## LaLuSe3 (Cmcm)
r²SCAN results
ΔE_f: -2.2 eV per atom

## MnP (manganese phosphide) (P213), NSP calculation
GGA-PBE results
ΔE_f: -0.5 eV per atom
experiment: MnP (Pnma): formation enthalpy -27 kcal/mol, or -0.585 eV/atom (298 K)